| formula | case | functional | remark | 2D polarization (in-plane) [pC/m] | effective charge per metal atom averaged over the polar displacement [e] |
|---|---|---|---|---|---|
| single-layer SnTe with the SnS-type structure | at -2% strain along the zigzag axis with the other axis held, relaxed from a polar start | HSE06 on r²SCAN+rVV10 geometries | not checked against measurements | 212 | 6.9 |